Zn5CdS3Se3 (space group Cm, monoclinic), +3% biaxial strain in the (100) plane / LDA / computed electronic band gap: 1.06 eV